Calculated properties

| Formula | Symmetry | Functional | Result |
|---|---|---|---|
| Ag2 Cu3 O6 | P1̄, no. 2 | r2SCAN meta-GGA | bulk modulus B 67 GPa |
| Al1 Ba2 N3 Ni1 | Cmcm, no. 63 | r2SCAN meta-GGA | formation energy from the elements -0.78 eV atom⁻¹ |